In-doped wurtzite Al0.83Sc0.17N with In on 12.5% of cation sites, zero stress, one Al34Sc8In6N48 special quasirandom structure (SQS) by DFT-r2SCAN -> c-axis longitudinal speed of sound under open-circuit conditions 8.87 km s⁻¹
Sc-doped wurtzite GaN with Sc on 33.3% of cation sites, (0001) thin film under -3% biaxial strain, one quasirandom Ga32Sc16N48 supercell by DFT (LDA) (remark: not checked against measurements) -> c-axis longitudinal speed of sound under open-circuit conditions 7.67 km s⁻¹